compound, symmetry, functional, result
NbI₂Br₃, C2/m, r²SCAN+D4, density 4.60 g/cm³; energy above competing phases 2 meV/atom
LiIrS₂, P3̄m1, r²SCAN+rVV10, magnetic moment 0.0 μB/atom
Ir₂AsPS₂, P2₁, hybrid DFT (HSE06), theoretical band gap 2.4 eV
Rb3VO4, I-42m, DFT (r2SCAN), volume 21 Å³/atom
Pb₂Hg₃CrO₈, P2₁/c, hybrid DFT (HSE06), theoretical band gap 2.7 eV
Ga₃SeS₂, C2/m, hybrid DFT (HSE06), theoretical band gap 2.8 eV
CsCuI₂, I4̄2d, hybrid DFT (HSE06), theoretical least direct gap 2.82 eV
KLi₂P, Fm3̄m, "G0W0 from r²SCAN, before the exciton", "theoretical band gap by G0W0, before the exciton 3.47 eV"